At the HISS level, an In dopant on an Al site (In_Al) in alpha-Al₂O₃ (overall spin moment 0 μB when the defect charge is 0, 1 μB when it is -1) (remark: one charge is never the lowest (negative U); such values missed their lab check) shows a relaxation energy (charge 0, from the geometry of charge -1) of 1.77 eV, a Huang Rhys factor (charge 0, from the geometry of charge -1) of 38, an effective phonon energy (charge 0, along the 0/-1 configuration coordinate) of 41 meV, an effective phonon energy (charge -1, along the 0/-1 configuration coordinate) of 40 meV and an emission width at 0 K (hole capture at charge -1) of 0.73 eV.
At the HSE06 on r2SCAN geometries level, a Ga atom (bonded to 5 O; to 6 O without the defect; 3.25 Å from the defect) at an O vacancy holding one H (charge -1; as H on metal; the missing O was bonded to 1 In, 2 Ga and 1 Zn; nearest metals Zn at 2.1 Å, In at 2.2 Å, Ga at 2.2 Å, Ga at 2.8 Å and Zn at 3.1 Å) in amorphous In-Ga-Zn oxide (In:Ga:Zn = 1:4:1) (remark: such values missed their lab check; a learned potential made the glass; it may ionize in a larger cell; metals trap two of the electrons, and in HSE06 such forms are almost never as stable as charge +1) shows a quadrupole coupling C_Q of ⁷¹Ga of 17.8 MHz.
According to r2SCAN+rVV10, a shorted capacitor of polar (Pca21) Hf0.5Zr0.5O2 (001) on Ti-ended TiN(111) and under Au(111) (8 cation planes thick, ordered alloy, rock-salt TiN and fcc Au strained to fit the film, abrupt single-domain model, polarization counted from cubic fluorite, polarized toward the top interface) (remark: not checked against measurements; an electrode reconstructed) has an out-of-plane electric field in the film (negative if it opposes the polarization) of 12.6 MV/cm.
According to HSE, a Nb dopant on a Si site (Nb_Si) in β-Si₃N₄ (P6₃/m) (remark: the carriers may be the host's own; a charge may not be stable; this method missed its lab check) has a lowest stable charge of -4 e.
According to r2SCAN+rVV10, a C atom (bonded to 3 H and C) of intact adsorbed HexSH on clean (111) surface of copper (coverage = 0.67/nm2) has a shortest bond length C-H of 1.09 Å, a longest bond length C-H of 1.10 Å, a bond length C-C of 1.52 Å and a height above the adsorbate-free surface's top heavy atom of 3.5 Å.
At the ωB97X-D3(BJ) level, the transition state of the gas-phase reaction Ru(C2H5)Cp(CO)2 + Si(CH3)(OSiH3)3 → Ru(CH3)Cp(CO)2 + Si(OSiH3)3(CH2CH3) (singlet path; second reactant: a molecular model of a methyl; surface modeled: a low-k organosilicate) shows a magnitude of the imaginary frequency of 123 cm-1, a Ru-H distance (additional bond between the two reactants) of 2.16 Å, a Ru-H Mayer bond order (additional bond between the two reactants) of 0.12, a Ru-Si distance (additional bond between the two reactants) of 2.61 Å, a Ru-Si Mayer bond order (additional bond between the two reactants) of 0.35 and a total Hirshfeld charge on the first reactant's atoms of 0.16 e.
According to r2SCAN+rVV10, a shorted capacitor of wurtzite Al0.86Sc0.14N (0001) between Rh(111) electrodes (8 cation planes thick, ordered alloy with zigzag chains of the rarer cation, fcc Rh strained to fit the film, abrupt single-domain model, at the interface that the polarization points away from) (remark: not checked against measurements) has an areal density of contacts from the film's N to the electrode's Rh of 14.8 per nm², a shortest length of contacts from the film's N to the electrode's Rh of 2.11 Å, a mean length of contacts from the film's N to the electrode's Rh of 2.19 Å, an areal density of contacts from the film's Al to the electrode's Rh of 19.7 per nm², a shortest length of contacts from the film's Al to the electrode's Rh of 2.65 Å and a mean length of contacts from the film's Al to the electrode's Rh of 2.93 Å.
According to rev-vdW-DF2, the band of the O-H stretch of weakly hydrogen-bonded OH bonded to Si (the lower in wavenumber of 2 such; 4 modes per cell) at the reacting site before the step O-H* + HfCp2Cl2 → O-Hf(C5H5)2Cl* + HCl on α-cristobalite SiO2(101) with 4.9 single silanols per nm² (1.6 nm² cell) (remark: not checked against measurements) has an infrared intensity (per cell, field normal to the surface) of 66 km/mol.